DFT results

Compound	System	Method	Remark	Result
an O vacancy with added H near the interface of amorphous La2O3 on amorphous SiO2	6.0 Å into the amorphous SiO2 from interface 1	HSE	one site in one model; includes a wider rearrangement of the stack; not checked against measurements	passivation reaction energy (negative if exothermic) exchanging atoms with H2 molecules (Fermi level at mid-gap of amorphous La2O3) 0.46 eV
a Si vacancy with added 3 H near the interface of nitrided SiO2 on 4H-SiC(11-20)	2.2 Å into the 4H-SiC from interface 1	r²SCAN	one site in one model; the defect moves or rebonds away from this site; includes a wider rearrangement of the stack; not checked against measurements	passivation reaction energy (negative if exothermic) exchanging atoms with H2 molecules (Fermi level at mid-gap of 4H-SiC) -5.01 eV
O on N's site with added H near the interface of Si3N4 on the polar faces of GaN	3.9 Å into the GaN from interface 1, the Ga face, (0001), of GaN against Si3N4	HSE	one site in one model; not checked against measurements	passivation reaction energy (negative if exothermic) exchanging atoms with H2 molecules (Fermi level at mid-gap of GaN) 1.03 eV
an O vacancy with added H near the interface of amorphous SiO2 on amorphous InGaZnO4 (model 2)	0.5 Å into the amorphous InGaZnO4 from interface 2	HISS	one site in one model; the defect moves or rebonds away from this site; a lower structure may be missing; the passivant doesn't stay bonded at the defect; includes a wider rearrangement of the stack; not checked against measurements	passivation reaction energy (negative if exothermic) exchanging atoms with H2 molecules (Fermi level at mid-gap of amorphous InGaZnO4) -1.24 eV
O dangling bond (backed by three Hf) with added H near the interface of amorphous HfO2 on monolayer WS2	1.9 Å into the amorphous HfO2 from interface 1	r2SCAN+rVV10	one site in one model; a lower structure may be missing; not checked against measurements	passivation reaction energy (negative if exothermic) exchanging atoms with H2 molecules (Fermi level at mid-gap of monolayer WS2) -1.03 eV
O vacancy with added H near the interface of monoclinic HfO2(001) on amorphous SiO2	0.5 Å into the monoclinic HfO2 from interface 2	HSE	one site in one model; includes a wider rearrangement of the stack; not checked against measurements	passivation reaction energy (negative if exothermic) exchanging atoms with H2 molecules (Fermi level at mid-gap of monoclinic HfO2) -0.79 eV
Si on Ga's site with added H near the interface of Al2SiO5 on GaN(0001)	3.5 Å into the GaN from interface 1, the Ga face, (0001), of GaN against Al2SiO5	HISS	one site in one model; the passivant doesn't stay bonded at the defect; not checked against measurements	passivation reaction energy (negative if exothermic) exchanging atoms with H2 molecules (Fermi level at mid-gap of GaN) 1.14 eV
B_Si associated with H near the HfO2/SiO2/Si0.75Ge0.25(001) interface, Si0.75Ge0.25 strained to Si	7.3 Å into the Si0.75Ge0.25 from interface 1, the upper (001) face of Si0.75Ge0.25 against SiO2	HSE	one site in one model; not checked against measurements	passivation reaction energy (negative if exothermic) exchanging atoms with H2 molecules (Fermi level at mid-gap of Si0.75Ge0.25) 0.67 eV
P on Si's site with added H near the interface of Si3N4 on Si(001)	9.3 Å into the Si from interface 1	r²SCAN	one site in one model; the passivant doesn't stay bonded at the defect; its depth differs with its charge; not checked against measurements	passivation reaction energy (negative if exothermic) exchanging atoms with H2 molecules (Fermi level at mid-gap of Si) 1.15 eV
indium dangling bond with two As neighbours and one O neighbour plus an added H atom, near an Al2O3/InAs(001) (In-terminated) interface	0.5 Å into the InAs from interface 2, the lower cation-terminated (001) face of InAs against Al2O3	HISS	one site in one model; a nearby site is lower; a lower state of another sort isn't counted; a lower structure may be missing; not checked against measurements	passivation reaction energy (negative if exothermic) exchanging atoms with H2 molecules (Fermi level at mid-gap of InAs) 0.57 eV
C on O's site with added H near the interface of amorphous Al2O3 on amorphous InGaZnO4	2.8 Å into the amorphous InGaZnO4 from interface 1	HISS	one site in one model; includes a wider rearrangement of the stack; an unsure charge correction; the passivant doesn't stay bonded at the defect; its depth differs with its charge; not checked against measurements	passivation reaction energy (negative if exothermic) exchanging atoms with H2 molecules (Fermi level at mid-gap of amorphous InGaZnO4) -1.81 eV
complex of one oxygen vacancy and 2 hydrogen atoms near the interface of amorphous SiO2 with the β-Ga2O3(-201) substrate	1.0 Å into the β-Ga2O3 from interface 1	HISS	one site in one model; the passivant doesn't stay bonded at the defect; includes a wider rearrangement of the stack; not checked against measurements	passivation reaction energy (negative if exothermic) exchanging atoms with H2 molecules (Fermi level at mid-gap of β-Ga2O3) -1.22 eV